DFT results

AlN, Ni atom occupying an Al lattice site (Ni_Al), charge 0, spin 3/2, about C3v symmetry, nucleus: Al with 4 N at 1.88 to 1.90 Å, 3.08 Å from the atom with the most spin, mean of 3 alike by PBEsol on HSE06 geometries (remark: the isotropic part lacks core polarization) => isotropic ²⁷Al HFCC 0.68 MHz, ²⁷Al dipolar hyperfine coupling b (A_∥ = a_iso + 2b) 0.68 MHz
alpha-Al2O3, Pt interstitial (Pt_i), charge -1, spin 1/2, about C1 symmetry, nucleus: Al with 5 O at 1.79 to 2.07 Å, 2.31 Å from the atom with the most spin by PBEsol on HSE06 geometries (remark: this charge is never the stable one; the isotropic part lacks core polarization) => isotropic ²⁷Al HFCC 97.2 MHz, ²⁷Al dipolar hyperfine coupling b (A_∥ = a_iso + 2b) 4.64 MHz